- o-P₂Si [Pnma, orthorhombic], temperature: 300, bands: hse06, carriers: holes, doping: 19: strained cells' stresses (r2SCAN) longitudinal elastic modulus (AMSET input) 49 GPa